amorphous InGaZnO4, O atom (bonded to 1 In, 1 Ga and 1 Zn; 3.10 Å from the defect) at an O vacancy (charge 0; the missing O was bonded to 1 In and 2 Ga; nearest metals Ga at 1.9 Å, In at 2.2 Å, Ga at 3.0 Å, In at 3.0 Å and Zn at 3.5 Å) by HSE06 on r²SCAN geometries (remark: such values missed their lab check; a learned potential made the glass; includes a lasting rearrangement of the glass) -> quadrupole coupling C_Q of ¹⁷O 5.42 MHz